At the GFN1-xTB (tight binding) level, HfPt₄Se₁₀ (#164) shows a DOS within ~0.4 eV of E_F of 0.392 states/eV per atom.